Calculated properties

MVS gives Fe3Ir (P4/mmm) a density of states within about 0.4 eV of the Fermi level of 0.416 states/eV per atom, a spin polarisation near the Fermi level of -41.07 % and a largest spin moment on one atom of 3.041 μB.
r2SCAN+D3(BJ) gives HfZrTiTe6 (Cm) a density of states within about 0.4 eV of the Fermi level of 0.341 states/eV per atom.
WC gives Cu3Sn (P63/mmc) a density of states within about 0.4 eV of the Fermi level of 0.269 states/eV per atom.
r2SCAN+SOC gives Cu substituting for Sn (Cu_Sn) in Cu3Au-type Pt3Sn (substitution level 1/8) a density of states within about 0.4 eV of the Fermi level of 0.453 states/eV per atom.
N12 gives a neutral In vacancy (site 4 of 5) in MgLa3In12 (P4/mmm) (32-atom cell) a density of states within about 0.4 eV of the Fermi level of 0.569 states/eV per atom.
MS-PBEl gives a neutral Se vacancy (next to 1 Mo and 2 V) in WMo2VSe8 (Pmm2) (24-atom cell) a density of states within about 0.4 eV of the Fermi level of 0.241 states/eV per atom, a spin polarisation near the Fermi level of 18.74 %, a net spin moment of the cell of 2.012 μB and a largest spin moment on one atom of 1.215 μB.
AM05 gives trisilver arsenate (P-43n) a density of states within about 0.4 eV of the Fermi level of 0.301 states/eV per atom.
SG4 predicts that tantalum(IV) oxide (P21/c) has a density of states within about 0.4 eV of the Fermi level of 0.174 states/eV per atom.
DFT-LDA gives YRh5SnP2 (P4/mmm) a density of states within about 0.4 eV of the Fermi level of 0.424 states/eV per atom.
HSE12s gives B2 TiRu a density of states within about 0.4 eV of the Fermi level of 0.159 states/eV per atom.
TM gives BaMg2AgGe (I4mm) a density of states within about 0.4 eV of the Fermi level of 0.458 states/eV per atom.
HSE gives Cd substituting for In (Cd_In) in Ca2PdIn (P4/mmm) (substitution level 1/8) a density of states within about 0.4 eV of the Fermi level of 0.419 states/eV per atom.
r2SCAN+SOC predicts that Au3InGaSn (P21/m) has a density of states within about 0.4 eV of the Fermi level of 0.322 states/eV per atom.
r²SCAN gives vanadium substituting for Mn in TiTaMn4 (F-43m) (substitution level 1/16) (remark: doubtful: the cells may be in different spin or electronic states, so their differences needn't come from the stated change) a density of states within about 0.4 eV of the Fermi level of 0.794 states/eV per atom, a spin polarisation near the Fermi level of 2.58 %, a net spin moment of the cell of 15.86 μB and a largest spin moment on one atom of 2.530 μB.
r2SCAN+SOC gives Hg substituting for Zn (Hg_Zn) (site 3 of 3) in Zn7Al (P-6m2) (substitution level 1/21) a density of states within about 0.4 eV of the Fermi level of 0.200 states/eV per atom.
GGA-PBEsol gives Cd substituting for Au (Cd_Au) (next to 7 Al) in CoAu3Al6 (P3m1) (substitution level 1/12) a density of states within about 0.4 eV of the Fermi level of 0.262 states/eV per atom.
optB88-vdW gives Li substituting for W in W (Im-3m) (1 in 32) a density of states within about 0.4 eV of the Fermi level of 0.454 states/eV per atom.
HSE12s predicts that Ge substituting for As (Ge_As) (5-fold site) in ordered BaAg2Sb0.5As1.5 (C222) (substitution level 1/9) has a density of states within about 0.4 eV of the Fermi level of 0.285 states/eV per atom.
r²SCAN gives La6Ag3Au (Amm2) a density of states within about 0.4 eV of the Fermi level of 1.077 states/eV per atom, a shear modulus (Hill average) of 18.27 GPa, a Young's modulus (Hill average) of 47.14 GPa, an energy of mixing from La3Au2 and La3Ag2 in the I4/mmm structure of -1.855 meV/atom, a Poisson's ratio (Hill average) of 0.290 and a longitudinal speed of sound in a polycrystal of 2.840 km/s.
rVV10 predicts that a neutral S vacancy (site 1 of 3) in TaMoS3Se (P-3m1) (36-atom cell) has a density of states within about 0.4 eV of the Fermi level of 0.452 states/eV per atom.
DFT-LDA gives TaHg3 (Pm-3m) a density of states within about 0.4 eV of the Fermi level of 0.432 states/eV per atom.
GGA-PBEsol gives a neutral Ta vacancy defect (Vac_Ta) in Ta6GaSb (Pm-3) (calculated in a cell of 32 atoms) a density of states within about 0.4 eV of the Fermi level of 0.894 states/eV per atom.
r²SCAN predicts that Li substituting for Zn (Li_Zn) in La2Pt3Zn2 (P21/m) (substitution level 1/8) has a density of states within about 0.4 eV of the Fermi level of 0.473 states/eV per atom.
r²SCAN predicts that O substituting for N (O_N) (site 8 of 8) in Hf2Zr5TaN8 (P1) (substitution level 1/16) has a density of states within about 0.4 eV of the Fermi level of 0.275 states/eV per atom.
AM05 predicts that ordered Mg0.25Cd0.75O (Pmmm) has a density of states within about 0.4 eV of the Fermi level of 0.134 states/eV per atom.
GFN1-xTB (tight binding) predicts that N substituting for Se (site 1 of 2) in NbSe2 (P63/mmc) (12.5% N) (remark: doubtful: it relaxed to a cell whose proportions differ from the given one's by over 8%) has a density of states within about 0.4 eV of the Fermi level of 0.968 states/eV per atom.
HISS gives Ag substituting for Cu (Ag_Cu) in Pt7Cu2 (P-31m) (substitution level 1/6) a density of states within about 0.4 eV of the Fermi level of 0.597 states/eV per atom.
GGA-PBEsol predicts that a neutral Pd vacancy defect (Vac_Pd) (next to 3 Cu, 1 Ni and 8 Pd) in Pd6NiCu (C2/m) (calculated in a cell of 32 atoms) has a density of states within about 0.4 eV of the Fermi level of 1.436 states/eV per atom, a spin polarisation near the Fermi level of -28.24 % and a largest spin moment on one atom of 0.930 μB.
HSEsol gives Si substituting for Ge (Si_Ge) in Cu2ZnGeS2Te2 (Fmm2) (substitution level 1/4) a density of states within about 0.4 eV of the Fermi level of 0.028 states/eV per atom.
r²SCAN gives Zr3O2 (R-3c) a density of states within about 0.4 eV of the Fermi level of 0.264 states/eV per atom.
r²SCAN predicts that Au substituting for Ag (Au_Ag) (next to 8 Ag and 4 Zn) in Ag4Zn (C2/m) (substitution level 1/28) has a density of states within about 0.4 eV of the Fermi level of 0.250 states/eV per atom.
r2SCAN+SOC gives W substituting for vanadium (W_V) (site 1 of 2) in CaV3Sb4 (Fmmm) (substitution level 1/12) a density of states within about 0.4 eV of the Fermi level of 0.758 states/eV per atom.